Computed values

cadmium cobalt chromium sulfide (Cd7CoCr22S40) (Cm, #8) was studied in r²SCAN, where its average volume per atom equals 18.9 Å³ per atom. Within PBEsol, Cr3Co2SiC (Fd-3m, #227) is found to have an average volume per atom of 10.1 Å³ per atom. lanthanum scandium carbide (LaScC2) (P2_1/m, #11) was studied in r²SCAN+rVV10, where its average volume per atom equals 19.7 Å³ per atom. Within r²SCAN, nickel niobium nitride (NiNb2N3) (P6_3/mcm, #193) is found to have an average volume per atom of 10.2 Å³ per atom.